First-principles data

According to ωB97M-V//ωB97X-D3(BJ), the gas-phase dissociation Rh(allyl)2⁺ → Rh(allyl)⁺ + allyl (remark: not checked against measurements; unsure, as CCSD(T) disagrees) has a dissociation energy D_0 of 3.05 eV.

According to rev-vdW-DF2 with spin-orbit coupling, a bilayer of α-In2Se3 (fourfold side down) on α-In2Se3 (fourfold side up) in AcBbA BcCaB stacking (under a vertical pressure of 0.5 GPa, sites lettered from the bottom, anions in capitals) (remark: not checked against measurements; a layer's own planes slip at some shifts, so it may keep its form only by symmetry) has an average electrostatic potential at the top-layer atoms relative to the bottom-layer atoms of -13.1 mV.